Calculated properties

* ZrB₂ [No. 191], iron impurity atoms dissolved, chemical-potential range limited by precipitation of the pure elements or by vacancies forming spontaneously, without other compounds as competing phases: optB86b-vdW on r2SCAN geometries (remark: the same calculation in r2SCAN missed its lab check; may not be converged with the cell's size; this route is in doubt) equilibrium activation energy of diffusion by Zr vacancies, from its most stable site (Zr-rich) 11.69 eV, equilibrium activation energy of diffusion by Zr vacancies, from its most stable site (B-rich) 6.82 eV
* aqueous-phase conversion of Si(OH)₃(OIn(OH)₂(H₂O)) and H₃PO₄ into P(O)(OH)₂(OIn(OH)₂(H₂O)) and Si(OH)₄, 1 M in pure H2O, no dissociation, no explicit solvent waters: PBE0-D3(BJ)/SMD//B3LYP-D4 (remark: checked against only a few measurements) Gibbs energy of reaction at 25 °C -33.2 kJ/mol